Calculated properties

## Ga3AlP4 (P-43m), Pb on Ga's site, an ordered alloy
r2SCAN results
d_min(Pb–P), q = -1: 2.71 Å
Pb displacement from the ideal lattice site, charge state -1: 0.30 Å

## GaAl3P4 (P-43m), Pb on Ga's site, an ordered alloy
DD-RSH-CAM results
d_min(Pb–P), q = +1: 2.56 Å
Pb displacement from the ideal lattice site, charge state +1: 0.00 Å
d_min(Pb–P), q = 0: 2.64 Å
Pb displacement from the ideal lattice site, charge state 0: 0.01 Å
d_min(Pb–P), q = -1: 2.72 Å
Pb displacement from the ideal lattice site, charge state -1: 0.04 Å